Simulation summary

PBEsol ΔSCF on r2SCAN+rVV10 geometries gives an I atom (bonded to Zr; accepting 2 H bonds from O; one of 4 alike) of intact adsorbed ZrI4 on hydroxylated α-Al2O3(0001), with 15.3 bridging OH per nm² (coverage 0.73 per nm²) (remark: not checked against measurements) a core-level I 3d5/2 binding-energy shift (relative to I bonded to Zr in gaseous ZrI4) of -3.26 eV. PBEsol ΔSCF on r2SCAN+rVV10 geometries predicts that an I atom (bonded to 3 Ru of the surface; one of 3 alike) of reacted SiI4 (split into ISi (on O and Ru) and 3 × I (on Ru)) on 0.25 ML O(hcp)/Ru(0001)-(2×2) (coverage 0.99 per nm²) (remark: not checked against measurements; other products may be lower) has a core-level I 3d5/2 binding-energy shift (relative to I bonded to Si in gaseous SiI4, after adding the adsorbate-free surface's work function) of -1.42 eV. r2SCAN ΔSCF on r2SCAN+rVV10 geometries gives an I atom (bonded to Si) of intact adsorbed SiH2I2 on (0001) face of beta-Si₃N₄ bearing 6.0 NH₂ and 6.0 NH species per square nanometre (coverage 0.67 per nm²) (remark: not checked against measurements) a core-level I 3d5/2 binding-energy shift (relative to I bonded to Si in gaseous SiH2I2) of -2.72 eV, an initial-state part of the I 3d5/2 shift (relative to I bonded to Si in gaseous SiH2I2) of -1.75 eV and a final-state (screening) part of the I 3d5/2 shift (relative to I bonded to Si in gaseous SiH2I2) of -0.97 eV. PBEsol ΔSCF on r2SCAN+rVV10 geometries gives an I atom (bonded to Si and Ni of the surface; one of 2 alike) of reacted SiI4 (split into I2Si (on Ni and Si) and 2 × I (on Ni and Si)) on bare NiSi(010), in the setting Pnma, whose b is the shortest axis (coverage 0.89 per nm²) (remark: not checked against measurements; the thin slab distorts; the surface is metastable, as it has a lower form; other products may be lower) a core-level I 3d5/2 binding-energy shift (relative to I bonded to Si in gaseous SiI4, after adding the adsorbate-free surface's work function) of -2.23 eV. RPBE ΔSCF on r2SCAN+rVV10 geometries predicts that an I atom (bonded to Si) of intact adsorbed SiH2I2 on Ir(111) slab with a p(2×2) array of O adatoms in threefold fcc positions (¼ monolayer) (coverage 0.98 per nm²) (remark: not checked against measurements; at best metastable, as a reacted form is lower; a charge-transfer final state, so the main line may lie higher) has a core-level I 3d5/2 binding-energy shift (relative to I bonded to Si in gaseous SiH2I2, after adding the adsorbate-free surface's work function) of -2.55 eV. RPBE ΔSCF on r2SCAN+rVV10 geometries predicts that an I atom (bonded to Si; one of 2 alike) of intact adsorbed SiI4 on clean (110) surface of RuAl (coverage 1.00 per nm²) (remark: not checked against measurements; at best metastable, as a reacted form is lower; a charge-transfer final state, so the main line may lie higher) has a core-level I 3d5/2 binding-energy shift (relative to I bonded to Si in gaseous SiI4, after adding the adsorbate-free surface's work function) of -2.76 eV. HSE06 ΔSCF on r2SCAN+rVV10 geometries predicts that an I atom (bonded to Si of the surface; one of 2 alike) of reacted SiI4 (split into I2Si (on Si) and 2 × I (on Si)) on pristine p(2×2)-reconstructed Si(100) with buckled dimers (coverage 0.85 per nm²) (remark: not checked against measurements; other products may be lower) has a core-level I 3d5/2 binding-energy shift (relative to I bonded to Si in gaseous SiI4) of -2.09 eV. r2SCAN ΔSCF on r2SCAN+rVV10 geometries predicts that an I atom (bonded to Hf, and to Hf of the surface) of intact adsorbed HfI4 on amorphous HfO₂ with 6.7 OH groups/nm² (coverage 0.84 per nm²) (remark: not checked against measurements; one small patch, and a learned potential made the glass) has a core-level I 3d5/2 binding-energy shift (relative to I bonded to Hf in gaseous HfI4) of -2.74 eV, an initial-state part of the I 3d5/2 shift (relative to I bonded to Hf in gaseous HfI4) of -1.70 eV and a final-state (screening) part of the I 3d5/2 shift (relative to I bonded to Hf in gaseous HfI4) of -1.04 eV.